Simulation summary

When the (010) facet of Al4TaTi in Cmcm (thickness t = 12.2 Å) is calculated with WC (remark: doubtful: it includes the strain energy of another functional's geometry), the surface energy is 1.97 J/m².
We ran DFT-PBEsol on BaSrPbGe in C2 and found that its cell volume per atom is 33.9 Å3/atom.
We ran SG4 on a neutral In monovacancy (V_In) in InIr7 in Fm-3m (32-atom cell, In-rich growth conditions) (remark: doubtful) and found that its formation energy is 1.57 eV.
When a neutral Mg monovacancy (V_Mg) (site 1 of 3) in AlAg6Mg5 in C2/m (24 atoms/cell) is calculated with DFT-r2SCAN, the mean density of states in a window of roughly ±0.4 eV centred on E_F is 0.259 states/eV per atom.
We ran DFT-r2SCAN on the (110) facet of CuPt5 in P4/mmm (thickness t = 7.8 Å) (remark: doubtful) and found that its mean density of states in a window of roughly ±0.2 eV centred on E_F is 1.308 states/eV per atom.
We ran DFT (LDA) on the (100) surface of VNi3 in Pmmn (4.0 Å film) and found that its mean density of states in a window of roughly ±0.2 eV centred on E_F is 1.208 states/eV per atom.
When MoZr2O6 in C2/m is calculated with DFT-r2SCAN, the avg. distance from Zr to its 7 NNs is 2.166 Å.
We ran DFT-r2SCAN on the (010) facet of AgNaN2O4 in Fdd2 (thickness t = 8.3 Å) and found that its surface energy is 0.29 J/m².